Calculated properties

| Formula | Space group | Case | Functional | Remark | Result |
|---|---|---|---|---|---|
| LuCo4Ga | F-43m | - | r2SCAN | - | lowest optical phonon at the zone centre (negative if imaginary) 111.9 cm⁻¹ |
| ordered LiIn0.5Ga0.5Te2 | I-4 | - | PBEsol | - | computed smallest direct gap 1.607 eV |
| CaLaNi2Si4 | Amm2 | at 4 GPa | PET-MAD-S 1.6 (machine-learned potential) | without LO-TO splitting | highest zone-center phonon frequency 398 cm-1 |
| AlB2As3 | I-4m2 | - | r2SCAN | - | lowest optical phonon at the zone centre (negative if imaginary) 113.3 cm⁻¹; mean lattice thermal conductivity at 300 K 95.18 W/(m K); lattice thermal conductivity across the c axis at 300 K 110.0 W/(m K); mean lattice thermal conductivity at 300 K with a single isotope of each element 97.33 W/(m K) |
| SrSn2 | I4_1/amd | - | HSE06 | - | computed band gap 0.00 eV |
| InGa3N3As | Cm | (010) in-plane biaxial strain of +3% | PET-OMat-S (machine-learned potential) | - | lowest optical phonon at the zone centre (negative if imaginary) 77.10 cm⁻¹ |
| Mg4CdZnO6 | Pm | - | mBEEF | - | volume 15.4 Å³/atom |
| Nb2MoIr | Fm-3m | - | PBEsol | - | bulk modulus 257 GPa |
| ZrAuZn | P63/mmc | - | PBEsol | - | formation energy -0.54 eV/atom |
| LaAlSeS | Pm | - | TM | - | formation energy -1.48 eV/atom |
| In2Au2Pd | P-3m1 | - | HSE06 | - | computed band gap 0.00 eV |
| Nb2VC3 | P-3m1 | - | revTPSS | - | computed band gap 0.00 eV |